{"formula": "Zn3Cd5Hg2Se2Te8", "sg": "Pm", "xc": "r²SCAN", "remark": "doubtful: it includes the strain energy of another functional's geometry", "mixing energy relative to Cd4HgSeTe4 and Zn4HgSeTe4 in the R3m structure [meV/atom]": 12.05}
{"formula": "Zn3CdHgSeTe4", "sg": "Pm", "xc": "HSE", "remark": "doubtful: it includes the strain energy of another functional's geometry", "mixing energy relative to Cd4HgSeTe4 and Zn4HgSeTe4 in the R3m structure [meV/atom]": 11.91}